Calculated properties

| formula | space group | case | functional | remark | net moment [μB/atom] | experiment |
|---|---|---|---|---|---|---|
| TiMnO₃ | R3c, no. 161 | -1.6% biaxial strain in the (0001) plane | r²SCAN | - | 0.00 | - |
| TiVFeCo | F4̄3m, no. 216 | - | TASK | doubtful | 0.26 | - |
| Fe₂Co₂In | R3̄m, no. 166 | - | HSE03 | - | 1.90 | - |
| MnCo₂Al | Pm3̄m, no. 221 | - | r2SCAN+rVV10 | - | 1.15 | MnCo2Al (B2, Pm-3m): saturation moment per atom = 0.72 μB (film, 298 K, Brillouin light scattering) |
| MgFeSn | P4/nmm, no. 129 | spins up-up-down-down | TM | - | 0.00 | - |
| Fe₂InSi | P4/mmm, no. 123 | on the lattice of Fe2AlSi | GGA-PBEsol | - | 0.09 | - |
| UAuCu₄ | F4̄3m, no. 216 | - | HSE | - | 0.32 | - |
| Ta₂RuCo₃Ni₂ | Cmmm, no. 65 | - | HSE | - | 0.39 | - |
| Mn₂Ir₃Ge | P3̄m1, no. 164 | at 6 GPa | HSE | - | 1.52 | - |
| Li₂UTe₃ | C2/m, no. 12 | - | r²SCAN | - | 0.33 | - |
| MnPtAl | P6₃/mmc, no. 194 | - | r²SCAN | - | 1.33 | - |
| MnH₂ (manganese(II) hydride) | I4/mmm, no. 139 | at 15 GPa | LDA | not the ground state | 0.00 | - |
| WNi₇ | Fm3̄m, no. 225 | - | r²SCAN | - | 0.21 | - |
| Fe₂Pt₅Zn | I4/mmm, no. 139 | spins ferromagnetic | WC | - | 0.82 | - |
| NaVS₂ | R3m, no. 160 | +1% uniaxial strain along [11-20] | r²SCAN | not the ground state | 0.50 | - |
| Fe₃Al₄ | I4/mmm, no. 139 | - | r²SCAN | - | 0.83 | - |
| PbFe4As10O22 | P-1 | +0.5% biaxial strain in the (001) plane | r2SCAN+rVV10 | not the ground state | 0.54 | - |
| Sr₂Mn₄Si₃Ge | Amm2, no. 38 | at 8 GPa | HSEsol | - | 1.30 | - |
| V₄ZrS₁₀ | P3̄m1, no. 164 | -2% biaxial strain in the (0001) plane | LDA | - | 0.01 | - |
| Zr₂FeGaC | P4/mmm, no. 123 | - | vdW-DF2 | not the ground state | 0.39 | - |
| Mn₂FeAs | F4̄3m, no. 216 | - | OFR2 | doubtful | 0.75 | - |
| Hf3VO8 | R-3m | - | GGA-PBEsol | - | 0.08 | - |
| TiVO₄ | Pmc2₁, no. 26 | +0.75% biaxial strain in the (001) plane | MS2 | - | 0.17 | - |
| HfCo₅ | F4̄3m, no. 216 | - | r²SCAN | - | 1.30 | - |
| CaSc₂FeO₆ | R3̄, no. 148 | - | LAK | - | 0.20 | - |
| Pb₄MnSe₂Te₃ | I4mm, no. 107 | -2.4% biaxial strain in the (001) plane | r²SCAN | not the ground state | 0.50 | - |
| CoAu₆Al | P4/mmm, no. 123 | - | GGA-PBEsol | not the ground state | 0.00 | - |
| RbSmO2 | R-3m | +1.5% uniaxial strain along [0001] | HSE | - | 1.25 | - |
| Na₂ScTiO₄ | P2/m, no. 10 | - | optPBE-vdW | - | 0.12 | - |
| Ru7Ir | P4/mmm | - | HSE | - | 0.96 | - |
| D019 Fe₃Ga | - | -1% uniaxial strain along [0001] | GGA-PBEsol | - | 1.57 | - |
| V₃Nb₃Ge₂Si | P6̄2m, no. 189 | spins ferromagnetic | LAK | - | 0.43 | - |